DFT results

- Im-3m Mo(110) on P4/mmm MnPt(110): r2SCAN+rVV10 separation work 4.75 J m-2, shortest film–substrate distance 2.68 Å, contact potential difference V_CPD 0.06 eV
- ZnSe(100)/HfSe3(001) interface: r2SCAN+rVV10 separation work 0.30 J m-2, shortest film–substrate distance 2.96 Å, interfacial dipole energy 0.60 eV
- BaMoO3(111)/Li2PdO2(011) interface: r2SCAN+rVV10 (remark: this method failed a lab check: work of separation) separation work 1.88 J m-2
- Zr3Si(100)/tetragonal BaTiO3(100) interface: r2SCAN+rVV10 (remark: this method failed a lab check: work of separation) separation work 2.93 J m-2